| compound | system | functional | remark | lowest segregation energy E_seg,min with respect to the most stable solute site in bulk Cu (negative if bound) [eV] |
|---|---|---|---|---|
| Ag at the Σ13 (510)[001] symmetric tilt grain boundary in fcc Cu | 1.02 solute atoms per nm² | RPBE | the same calculation in r2SCAN missed its lab check | -0.75 |